When ZnAl2Se3S [P1, No. 1] is calculated with DFT (r2SCAN), the rms displacement at 298 K (Se, a) is 0.097 Å, the rms displacement at 298 K (Se, b) is 0.098 Å, the rms displacement at 298 K (Se, c) is 0.099 Å, the rms displacement at 298 K (S, a) is 0.100 Å, the rms displacement at 298 K (S, b) is 0.098 Å and the rms displacement at 298 K (S, c) is 0.094 Å. We ran DFT (r2SCAN) on ordered MgGeAs1.5P0.5 [C2, No. 5] and found that its rms displacement at 298 K (As, a) is 0.102 Å, its rms displacement at 298 K (As, b) is 0.094 Å, its rms displacement at 298 K (As, c) is 0.094 Å, its rms displacement at 298 K (P, a) is 0.093 Å, its rms displacement at 298 K (P, b) is 0.092 Å and its rms displacement at 298 K (P, c) is 0.095 Å. When Ga2CrVO6 [R3] is calculated with r2SCAN+U, the rms displacement at 298 K (Ga, c) is 0.066 Å, the rms displacement at 298 K (Ga, perpendicular to c) is 0.061 Å, the rms displacement at 298 K (Cr, c) is 0.056 Å, the rms displacement at 298 K (Cr, perpendicular to c) is 0.054 Å, the rms displacement at 298 K (V, c) is 0.059 Å and the rms displacement at 298 K (V, perpendicular to c) is 0.057 Å. We ran r2SCAN+rVV10 on MnIn2Se2S2 [C2, No. 5] and found that its rms displacement at 298 K (Mn, a) is 0.118 Å, its rms displacement at 298 K (Mn, b) is 0.133 Å, its rms displacement at 298 K (Mn, c) is 0.126 Å, its rms displacement at 298 K (In, a) is 0.119 Å, its rms displacement at 298 K (In, b) is 0.117 Å and its rms displacement at 298 K (In, c) is 0.123 Å. When CuMn2GeS4 [I-42m, No. 121] is calculated with DFT (r2SCAN), the rms displacement at 298 K (S, c) is 0.124 Å and the rms displacement at 298 K (S, perpendicular to c) is 0.122 Å. We ran r2SCAN+U on K3CrO4 [Fmm2] and found that its rms displacement at 298 K (O, a) is 0.127 Å, its rms displacement at 298 K (O, b) is 0.120 Å and its rms displacement at 298 K (O, c) is 0.139 Å. When Bi6CoO8(SO4)2 [C2] is calculated with r2SCAN+U, the rms displacement at 298 K (S, a) is 0.095 Å, the rms displacement at 298 K (S, b) is 0.118 Å, the rms displacement at 298 K (S, c) is 0.100 Å, the rms displacement at 298 K (O, a) is 0.132 Å, the rms displacement at 298 K (O, b) is 0.139 Å and the rms displacement at 298 K (O, c) is 0.134 Å. When ZnGeAsP [Cc, No. 9] is calculated with DFT (r2SCAN), the rms displacement at 298 K (As, a) is 0.082 Å, the rms displacement at 298 K (As, b) is 0.082 Å, the rms displacement at 298 K (As, c) is 0.085 Å, the rms displacement at 298 K (P, a) is 0.083 Å, the rms displacement at 298 K (P, b) is 0.083 Å and the rms displacement at 298 K (P, c) is 0.081 Å. When MnSnO4 [I-4m2, No. 119] is calculated with r2SCAN+U, the rms displacement at 298 K (Mn, c) is 0.056 Å, the rms displacement at 298 K (Mn, perpendicular to c) is 0.064 Å, the rms displacement at 298 K (Sn, c) is 0.060 Å, the rms displacement at 298 K (Sn, perpendicular to c) is 0.056 Å, the rms displacement at 298 K (O, c) is 0.068 Å and the rms displacement at 298 K (O, perpendicular to c) is 0.094 Å. We ran DFT (r2SCAN) on BeZnGe2As4 [I-4, No. 82] and found that its rms displacement at 298 K (As, c) is 0.081 Å and its rms displacement at 298 K (As, perpendicular to c) is 0.082 Å. We ran DFT (r2SCAN) on Cu2SnSe2S [Cmc21, No. 36] and found that its rms displacement at 298 K (Se, a) is 0.100 Å, its rms displacement at 298 K (Se, b) is 0.107 Å, its rms displacement at 298 K (Se, c) is 0.104 Å, its rms displacement at 298 K (S, a) is 0.105 Å, its rms displacement at 298 K (S, b) is 0.102 Å and its rms displacement at 298 K (S, c) is 0.100 Å. We ran DFT (r2SCAN) on CuAlGeS4 [I-4, No. 82] and found that its rms displacement at 298 K (S, c) is 0.098 Å and its rms displacement at 298 K (S, perpendicular to c) is 0.094 Å.